We ran PBEsol ΔSCF on r²SCAN+rVV10 geometries on a surface W atom (bonded to 10 W, and to I of the adsorbate; level with the adsorbate-free surface's top heavy atom; one of 4 alike) beside reacted SiH2I2 (split into SiH2 (on W) and 2 × I (on W)) on adsorbate-free W (110) facet (surface coverage 0.88 nm⁻²) (remark: its lab check passed, but had no case like this; other products may be lower) and found that its binding energy of the W 4f7/2 photoemission line (zero at the Fermi level, calibrated using one measured line) is 31.20 eV and its W 4f7/2 relative binding energy (substrate line set to zero) is -0.19 eV.